Simulation summary

Task: estimate the ωB97M-V//r2SCAN+rVV10 result for the reaction Si-H* + Hf(NEt2)4 → Si-Hf(NEt2)3* + HNEt2 (ligand exchange on a hydrogen-ended surface) on Si(100)-2×1 with both atoms of every dimer capped by a single H (in-plane supercell area 1.18 nm²) (remark: not checked against measurements; a lower path may exist; crowded by its periodic images).
Answer: forward reaction barrier from the adsorbed state 0.93 eV, ETS relative to separated reactants -0.17 eV and reverse barrier height with respect to the products in their adsorbed state 0.52 eV

Q: What does r2SCAN+rVV10 give for the reaction O-H* + TiI4 → O-TiI3* + HI (first ligand exchange) on α-cristobalite SiO2(101) with a single-silanol surface concentration of 4.9 × 10¹⁴ cm⁻² (A_cell = 1.63 nm²) (remark: this method missed its lab check on barriers)?
A: The barrier height ΔE‡ referenced to the adsorbed reactant state is 0.72 eV, the TS energy relative to isolated reactants is 0.00 eV, the back-reaction barrier from the surface-bound products is 0.75 eV and the overall barrier for reaction and desorption, taken as the largest uphill energy difference from any earlier to any later state is 0.72 eV.